{"formula": "amorphous InGaO_x (In/Ga = 1/5)", "case": "O atom (bonded to 1 In and 2 Ga; 2.83 Å from the defect) at an O vacancy holding one H (charge +1; as H on metal; the missing O was bonded to 3 Ga; nearest metals Ga at 1.8 Å, Ga at 2.2 Å, Ga at 2.3 Å, Ga at 2.8 Å and Ga at 3.4 Å)", "xc": "HSE06 on r2SCAN geometries", "remark": "such values missed their lab check; a learned potential made the glass; the sign means little, as η is near 1", "¹⁷O NMR quadrupolar coupling parameter C_Q [MHz]": 5.92}
{"formula": "underdense amorphous InGaZnO4 of density 4.75 g/cm³", "case": "O atom (bonded to 1 In and 2 Zn; 2.60 Å from the defect) at interstitial H (charge -1; as a hydroxyl; nearest metals Zn at 2.4 Å, Zn at 2.4 Å, Zn at 2.5 Å, Zn at 2.5 Å and Ga at 2.6 Å)", "xc": "LAK on r2SCAN geometries", "remark": "such values missed their lab check; a learned potential made the glass; it may ionize in a larger cell; metals trap two of the electrons, and in HSE06 such forms are almost never as stable as charge +1", "¹⁷O NMR quadrupolar coupling parameter C_Q [MHz]": 3.44}
{"formula": "amorphous multicomponent oxide with In, Ga and Zn cations in a mole ratio of 2:1:1", "case": "O atom (bonded to 2 In and 1 Zn at 1.92 to 2.13 Å), defect-free, melt-quenched sample 2", "xc": "HSE06 on r2SCAN geometries", "remark": "such values missed their lab check; a learned potential made the glass", "¹⁷O NMR quadrupolar coupling parameter C_Q [MHz]": 6.44}
{"formula": "amorphous In-Ga-Zn oxide (In:Ga:Zn = 2:2:1)", "case": "O atom (bonded to 2 In, 1 Ga and 1 Zn at 1.96 to 2.25 Å), defect-free, quenched sample 3", "xc": "r2SCAN", "remark": "such values missed their lab check; a learned potential made the glass", "¹⁷O NMR quadrupolar coupling parameter C_Q [MHz]": 3.61, "η (EFG)": 0.28}